Computed values

| Compound | Space group | Case | Functional | Work function [eV] |
|---|---|---|---|---|
| Au3 Mg2 Sn1 Sr3 | Amm2, no. 38 | (010) facet, 20.2 Å slab | DFT (PBEsol) | 2.8 |